Calculated properties

* FeIr$_{4}$Zn (space group P4/mmm, no. 123), (1 1 0) surface plane, d$_{slab}$ = 7.6 Å: DFT (PBEsol) (remark: not the ground state) work function Φ 5.27 eV
* niobium gallium carbide (Nb$_{2}$GaC) (space group R-3m, no. 166), (11-20) surface plane, d$_{slab}$ = 9.4 Å: mBEEF work function Φ 3.63 eV